First-principles data

hcp Co, Ge<sub>Co</sub>, 6.25% Ge substitution by r²SCAN-L -> average DOS within approximately ±0.4 eV of the Fermi level 0.900 states/eV per atom, degree of spin polarisation around E<sub>F</sub> -58.96 %, net μ<sub>spin</sub> per cell 23.12 μB, highest spin moment of any atom 1.653 μB